Calculated properties

Q: What does HSE06 on r2SCAN geometries give for an In atom (neighbours O at 2.14, 2.14, 2.17, 2.22, 2.24 and 2.32 Å; nearest metal Zn at 3.09 Å; 4.32 Å from the defect) at an O vacancy holding one H (charge 0; as H on metal; the missing O was bonded to 3 In; nearest metals In at 2.3 Å, In at 2.3 Å, In at 3.0 Å, Zn at 3.2 Å and Ga at 3.2 Å) in amorphous InGaZnO4 of low density (4.75 g/cm³) (remark: not checked against measurements; a learned potential made the glass; this method's Ga and In couplings were 30 to 70% too small in two measured radicals; the isotropic part lacks core polarization; this form is never the stable one in HSE06)?
A: The isotropic ¹¹⁵In hyperfine coupling is 35.7 MHz, the principal ¹¹⁵In hyperfine value (smallest in size) is 34.7 MHz, the principal ¹¹⁵In hyperfine value (middle in size) is 35.1 MHz and the principal ¹¹⁵In hyperfine value (largest in size) is 37.4 MHz.

Q: What does HSE06 on r2SCAN geometries give for an In atom (neighbours O at 2.09, 2.11, 2.11 and 2.14 Å; H at 1.99 Å; nearest metal In at 3.14 Å; 1.99 Å from the defect) at an O vacancy holding one H (charge 0; as H on metal; the missing O was bonded to 1 In and 2 Ga; nearest metals In at 2.1 Å, Ga at 2.1 Å, Ga at 2.2 Å, Ga at 3.1 Å and In at 3.4 Å) in amorphous InGaO_x (In/Ga = 1/1) (remark: not checked against measurements; a learned potential made the glass; this method's Ga and In couplings were 30 to 70% too small in two measured radicals; the isotropic part lacks core polarization; this form is never the stable one in HSE06)?
A: The isotropic ¹¹⁵In hyperfine coupling is 92.0 MHz, the principal ¹¹⁵In hyperfine value (smallest in size) is 85.0 MHz, the principal ¹¹⁵In hyperfine value (middle in size) is 85.0 MHz and the principal ¹¹⁵In hyperfine value (largest in size) is 106 MHz.